| compound | case | method | remark | result |
|---|---|---|---|---|
| vacuum-separated ZrO$_{2}$ (110) slab containing 5 cation planes and constructed from the tetragonal structure (space group P42/nmc) | clean slab with symmetry constraints, indexed to a 3.6 × 3.6 × 5.2 Å bulk cell | HSE06 on r2SCAN+rVV10 geometries | not checked against measurements; keeps its phase only while its symmetry is held; the k-mesh can miss a band edge | ionisation energy (mean of both faces) 8.12 eV; electron affinity (mean of both faces) 3.47 eV; calculated band gap (counting any surface states) 4.65 eV |
| 5-cation-layer free-standing (11$\bar{2}$0) slab of hexagonal wurtzite ZnO (P63mc) | bare surfaces | one-shot HSE06 on r2SCAN+rVV10 orbitals and geometries | not checked against measurements; the k-mesh can miss a band edge | ionisation energy (mean of both faces) 7.27 eV; electron affinity (mean of both faces) 4.23 eV; calculated band gap (counting any surface states) 3.04 eV |
| freestanding Hf$_{0.5}$Zr$_{0.5}$O$_{2}$ membrane with (100) faces and 8 cation layers, derived from the centrosymmetric Pbcn polymorph | bare slab with cations ordered in alternating Hf and Zr planes, Miller indices for a 4.9 × 5.7 × 5.2 Å cell | one-shot HSE06 on r2SCAN+rVV10 orbitals and geometries | this method missed its lab check; the k-mesh can miss a band edge | ionisation energy (from the bulk band edge, mean of both faces) 8.67 eV |
| Pca2_1 HfO$_{2}$ (111) slab in vacuum (5 cation layers) | [001] polar axis, 1 N per 45 Å² cell replacing O on the positive side, each paired with one H⁺ added to the negative side | one-shot HSE06 on r2SCAN+rVV10 orbitals and geometries | not checked against measurements; sensitive to the arrangement of H; the k-mesh can miss a band edge | ionisation energy (polarization's positive face) 7.19 eV; ionisation energy (polarization's negative face) 6.81 eV; electron affinity (polarization's positive face) 1.72 eV; electron affinity (polarization's negative face) 1.35 eV; calculated band gap (counting any surface states) 5.46 eV |